Task: estimate the r²SCAN+rVV10 result for a (110) slab of tetragonal Al2CTe (I-42d).
Answer: γ_surf 1.3 J/m2

Q: What does r2SCAN give for a (101) slab of tetragonal ScIrAl5 (P4/mmm)?
A: The γ_surf is 1.6 J/m2.

Task: estimate the r2SCAN result for the (01-18) surface of Sc3Rh4Zn (R-3m).
Answer: γ_surf 1.9 J/m2

Q: What does r²SCAN+rVV10 give for the (100) surface of Ti4ZnBi2 (I4/mcm)?
A: The γ_surf is 1.4 J/m2.

Task: estimate the r²SCAN+rVV10 result for a (012) slab of orthorhombic BaCu2S2 (Pnma).
Answer: γ_surf 0.8 J/m2

Task: estimate the r2SCAN result for a (011) slab of triclinic Ti7GeO16 (P1).
Answer: γ_surf 1.1 J/m2

Task: estimate the r2SCAN result for the (014) surface of CaSnO3 (Pnma).
Answer: γ_surf 1.5 J/m2

Task: estimate the r2SCAN result for the (121) surface of La4AgTe3 (P2/c).
Answer: γ_surf 0.5 J/m2

Task: estimate the r2SCAN result for a (100) slab of orthorhombic ScPd2Sn2 (Pmmn).
Answer: γ_surf 1.1 J/m2

Task: estimate the PBEsol result for a (211) slab of cubic HfNi4Au (F-43m) (spin-unpolarized).
Answer: γ_surf 2.5 J/m2

Q: What does r2SCAN give for a (10-1) slab of monoclinic Nd2CuTe4 (P21)?
A: The γ_surf is 0.5 J/m2.

Task: estimate the r2SCAN result for a (101) slab of tetragonal Ti4NbIn3 (I4/mmm).
Answer: γ_surf 1.8 J/m2

Task: estimate the r2SCAN result for a (001) slab of tetragonal TbRh2Si2 (I4/mmm).
Answer: γ_surf 1.7 J/m2

Q: What does r2SCAN give for the (010) surface of WMoC2 (Pmm2)?
A: The γ_surf is 3.8 J/m2.

Q: What does r²SCAN+rVV10 give for a (210) slab of zinc-blende GeSi?
A: The γ_surf is 1.5 J/m2.

Q: What does LDA give for the (20-21) surface of Ti2ZnC (P63/mmc)?
A: The γ_surf is 2.1 J/m2.